DFT results

| crystal | space group | method | result |
|---|---|---|---|
| N6 Sc1 Y5 | #12 | r²SCAN+rVV10 | volume 14.0 Å^3/atom |
| Fe5Cr(PO4)6 | R3 | r²SCAN+U | volume 11.8 Å^3/atom |
| trifluorochlorosilane (401̄) surface | #4 | r²SCAN+rVV10 | specific surface energy 0.10 J/m2 |
| As1 F1 Sr1 Zn1 (101) surface | #129 | DFT-r2SCAN | specific surface energy 0.69 J/m2 |